crystal & case & theory & remark & result \\
\hline
an O vacancy near the interface of amorphous SiO2 on amorphous InGaZnO4 & 1.2 Å into the amorphous InGaZnO4 from interface 2 & TASK & one site in one model; a metastable level in HSE06; includes a wider rearrangement of the stack; a lower structure may be missing; the same calculation in HSE06 missed its lab check & ε(+2/+1) − E_VBM, a-InGaZnO4 1.02 eV \\
O vacancy whose neighbors include 2 N in place of 2 O, near the interface of a-Al2O3 on a-InGaZnO4 & 0.7 Å into the amorphous InGaZnO4 from interface 2 & TASK & one site in one model; a metastable level in HSE06; includes a wider rearrangement of the stack; an unsure charge correction; the same calculation in HSE06 missed its lab check & ε(+3/+2) − E_VBM, a-InGaZnO4 1.43 eV \\